Calculated properties

Task: estimate the DD-PBE0 on HSE06 geometries result for Al on Hf's site next to interstitial Li in monoclinic HfO2 (space group P21/c) (charge +1, spin 1/2, about C1 symmetry, nucleus: Hf with 7 O at 2.06 to 2.21 Å, 3.19 Å from the atom with the most spin) (remark: the isotropic part lacks core polarization).
Answer: ¹⁷⁷Hf Fermi contact hyperfine interaction -8.08 MHz and ¹⁷⁷Hf anisotropic hyperfine parameter b (A∥ = a + 2b) -0.39 MHz